formula	symmetry	system	theory	remark	surface energy per unit area [J/m2]
CaPdIn₂	Cmcm, orthorhombic	(001) slab, 3.9 Å film	DFT-HSE06	doubtful: it includes the strain energy of another functional's geometry	1.09